First-principles data

purple plague (AuAl2) (space group Fm-3m) by r2SCAN meta-GGA -> free-carrier plasma frequency 7.7 eV, root mean square electron velocity on the Fermi surface 1.19 ×10⁶ m/s, ħω_ln 19 meV, Allen–Dynes root-mean-square phonon frequency ω_2 27 meV, product λ⟨ω²⟩ of electron-phonon coupling strength and mean-square phonon energy 260 meV², median phonon energy weighted by α²F(ω)/ω 30 meV
La3TiSb5 (space group P6_3/mcm) by r2SCAN meta-GGA -> free-carrier plasma frequency 3.1 eV, root mean square electron velocity on the Fermi surface 0.53 ×10⁶ m/s, ħω_ln 12 meV, Allen–Dynes root-mean-square phonon frequency ω_2 15 meV, product λ⟨ω²⟩ of electron-phonon coupling strength and mean-square phonon energy 77 meV², median phonon energy weighted by α²F(ω)/ω 13 meV
Nb4N5 (space group I4/m) by r2SCAN meta-GGA -> free-carrier plasma frequency 5.0 eV, root mean square electron velocity on the Fermi surface 0.76 ×10⁶ m/s, D(E_F) including both spins 0.19 per eV per atom, electron-phonon coupling parameter λ_ep 2.19, transport e-ph coupling strength (λ_tr) 3.47, energy below which phonons contribute 50% of the transport coupling constant λ_tr 7.0 meV
Hf6CoBi2 (space group P-62m) by PBEsol+SOC -> plasma frequency along the a axis 1.7 eV, ħω_p,c 5.0 eV